r2SCAN+rVV10 run on Ba2Sr2Bi2S [I4/mmm] (remark: without LO-TO splitting) finished: ω_max(Γ) = 327 cm-1
r2SCAN+U and HSE06 run on RuFeMg2O6 [R3] finished: frequency of the strongest IR mode = 480 cm-1, intensity of the strongest IR band = 2380 km/mol, sum of IR intensities = 11913 km/mol, ω_LO,max = 755 cm-1